At the HSE06 ΔSCF on r²SCAN+rVV10 geometries level, a Sb atom (in Cl2Sb; bonded to 2 Cl, and to O of the surface) of the adsorbed product of the step O-H* + SbCl3 → O-SbCl2* + HCl on α-cristobalite SiO2(101) with 4.9 single silanols per nm² (coverage 0.61 per nm²) (remark: its lab check passed, but had no case like this; its calibration, in a metal, may not carry over; the product may have lower forms; less sure, as electrons probably drifted into a level that the hole pulls down) shows a core-level Sb 3d5/2 binding energy (from the vacuum level of the adsorbate-free surface, calibrated to one measured line) of 536.80 eV.